ordered Cd<sub>0.75</sub>Zn<sub>0.25</sub>S<sub>0.5</sub>Te<sub>0.5</sub> (space group P3m1, #156) (at 3 GPa) was studied in PBEsol (remark: without LO-TO splitting), where its highest-frequency Γ mode without LO–TO splitting equals 322 1/cm.
Within PBEsol+D3(BJ), ordered In<sub>1.5</sub>Ga<sub>0.5</sub>S<sub>2</sub>Te (space group Cm, #8) (remark: doubtful: it includes the strain energy of another functional's geometry) is found to have a formation energy from the elements of -0.42 eV/atom.